{"compound": "Ni6Cu5Al", "space_group": "Immm", "system": "(001) slab, 5.3-Å-thick slab", "method": "EAM (force field)", "specific surface energy [J m-2]": 1.7}
{"compound": "ZrCo4P2", "space_group": "P42/mnm", "system": "(001) slab, 5.2-Å-thick slab", "method": "PBEsol", "near-Fermi-level density of states (DOS, window half-width ≈ 0.2 eV) [states/eV per atom]": 1.260, "spin polarization ratio near the Fermi energy [%]": -29.17, "largest on-site spin moment [Bohr magnetons]": 0.576}
{"compound": "Ga8TeSe3S4", "space_group": "Cm", "system": "As substituting for Se (site 3 of 3), 8.33% As", "method": "r²SCAN+D3(BJ)", "lattice parameter a [Å]": 32.39, "unit-cell parameter b [Å]": 3.723, "c [Å]": 6.428, "⟨dNN⟩ (dopant site, 3-fold coordination) [Å]": 2.391, "relative variation of the volume per atom [%]": -0.718}
{"compound": "Cu2CdSnSTe3", "space_group": "Cm", "system": "Bi substituting for Te (site 2 of 2), 1 in 12", "method": "r2SCAN", "lattice parameter a [Å]": 8.540, "unit-cell parameter b [Å]": 8.644, "c [Å]": 7.364, "⟨dNN⟩ (dopant site, 4-fold coordination) [Å]": 2.747, "relative variation of the volume per atom [%]": 0.444}
{"compound": "VW", "space_group": "Cmmm", "system": "(100) slab, 4.6-Å-thick slab", "method": "WC", "near-Fermi-level density of states (DOS, window half-width ≈ 0.2 eV) [states/eV per atom]": 1.851}
{"compound": "Ba2Ag3Al4Sn", "space_group": "C222", "method": "HSE06", "near-Fermi-level density of states (DOS, window half-width ≈ 0.4 eV) [states/eV per atom]": 0.448}
{"compound": "Mn3Fe9Co2Ni", "space_group": "Cm", "method": "MACE-MPA-0 (machine-learned potential)", "isotropic aggregate VS [km/s]": 2.539, "Debye characteristic temperature from elastic data [K]": 376.7}
{"compound": "NiAlP", "space_group": "F-43m", "method": "MACE-MPA-0 (machine-learned potential)", "enthalpy of formation [eV/atom]": -0.5}
{"compound": "SnPtO4", "space_group": "C2/m", "system": "atomically thin sheet, 3-layer-thick film", "method": "r²SCAN+D3(BJ)", "cleavage energy [J m-2]": 0.5}
{"compound": "MgZrIrIn", "space_group": "F-43m", "system": "Hg substituting for In, 1 in 8", "method": "HSE06", "computed energy of the lowest unoccupied state relative to the highest occupied state [eV]": 0.000}
{"compound": "CuIn5S4Se4", "space_group": "P-42m", "system": "neutral In vacancy (next to 4 Se), 28-atom cell, from the pure elements", "method": "r²SCAN+D3(BJ)-ATM", "formation energy [eV]": 3.6}
{"compound": "HfZr2Ga2", "space_group": "P4/mbm", "system": "Zn substituting for Ga, 1 in 12", "method": "MACE-MPA-0 (machine-learned potential)", "substitution energy E_sub [eV]": 1.0}
{"compound": "In5NAs3Sb", "space_group": "R3m", "system": "Te_Sb center, substituted fraction x = 1/4", "method": "PBEsol+D3(BJ)", "remark": "doubtful: it includes the strain energy of another functional's geometry", "substitution energy E_sub [eV]": -0.4}
{"compound": "Ni2AlSiGe2", "space_group": "P1", "method": "PBEsol", "volume per atom [A^3/atom]": 14}
{"compound": "V3Mn", "space_group": "Fm-3m", "system": "(110) slab, 8.2-Å-thick slab", "method": "BLYP", "remark": "doubtful: it includes the strain energy of another functional's geometry", "specific surface energy [J m-2]": 2.2}
{"compound": "Ru2Si", "space_group": "C2/m", "system": "(001) slab, 5.4-Å-thick slab", "method": "HSE06", "near-Fermi-level density of states (DOS, window half-width ≈ 0.2 eV) [states/eV per atom]": 0.513}